DFT results

Compound & Symmetry & Case & Theory & Result \\
\hline
rocksalt TiN & - & ε_[111] = +0.8%, uniaxial & GFN1-xTB (tight binding) & energy relative to the unstrained cell 0.539 meV/atom; uniaxial stress, positive in tension 2.130 GPa \\
CdHgZnTe3 & #156 & under biaxial strain of -2.4% in the (0001) plane & PET-MAD-S 1.6 (machine-learned potential) & energy relative to the unstrained cell 8.955 meV/atom; mean in-plane stress, positive in tension -1.876 GPa \\
BiTe & P-3m1 & -1.5% biaxial strain in the (0001) plane, other dimensions held & PBE+D3(BJ) & energy relative to the unstrained cell 5.203 meV/atom; mean in-plane stress, positive in tension -1.581 GPa \\
MoSeTe & #187 & under biaxial strain of +2.25% in the (0001) plane, other dimensions fixed & LDA & energy relative to the unstrained cell 13.63 meV/atom; mean in-plane stress, positive in tension 4.172 GPa \\
CaMg2Bi2 & #164 & ε_[1-100] = +1%, uniaxial & PBEsol+D3 & energy relative to the unstrained cell 0.563 meV/atom; uniaxial stress, positive in tension 0.617 GPa \\
FeCoSn2 & #191 & under biaxial strain of +1.2% in the (0001) plane & MACE-MPA-0 (machine-learned potential) & energy relative to the unstrained cell 4.265 meV/atom; mean in-plane stress, positive in tension 3.164 GPa \\
B20 RuSi & - & under biaxial strain of +1% in the (001) plane & PBEsol & energy relative to the unstrained cell 2.400 meV/atom; mean in-plane stress, positive in tension 3.084 GPa \\
ordered Sn0.375Si0.625 & #215 & ε_[111] = +1.2%, uniaxial & GFN1-xTB (tight binding) & energy relative to the unstrained cell 0.904 meV/atom; uniaxial stress, positive in tension 0.917 GPa \\
ordered Sc0.5In0.5N & #123 & ε_[001] = +0.5%, uniaxial & PET-MAD-S 1.6 (machine-learned potential) & energy relative to the unstrained cell 0.239 meV/atom; uniaxial stress, positive in tension 1.258 GPa \\
ScInAlGaO6 & #146 & under biaxial strain of -0.75% in the (0001) plane & PBEsol & energy relative to the unstrained cell 1.678 meV/atom \\
YTaBr7Cl & #1 & under biaxial strain of +1.2% in the (100) plane & PET-OMat-S+D3(BJ) (machine-learned potential) & energy relative to the unstrained cell 0.591 meV/atom; mean in-plane stress, positive in tension 0.229 GPa \\
Ba3Y2S6 & #139 & [100], [001] shear strain component = +3.38% & PET-MAD-S 1.6+D3(BJ) (machine-learned potential) & energy relative to the unstrained cell 1.377 meV/atom; shear stress 0.429 GPa \\